First-principles data

Task: estimate the r2SCAN result for NbGaPd2 (F222) (remark: doubtful: the cell and its end members may not have kept one structure).
Answer: energy of mixing ΔE<sub>mix</sub> (reference states: NbPd<sub>3</sub> and NbGa<sub>3</sub>, both in space group I4/mmm) 36.37 meV atom⁻¹